Simulation summary

DFT-r2SCAN run on W₄TiHf [F-43m] finished: reflectance (450 nm) = 58 %, reflectance (550 nm) = 60 %, reflectance (633 nm) = 59 %, reflectance (650 nm) = 59 %
DFT-r2SCAN run on Cu₂Y₂Ge₃ [Cmcm] finished: mean Bader charge (Y) = 1.63 e, mean Bader charge (Cu) = -0.21 e, mean Bader charge (Ge) = -0.95 e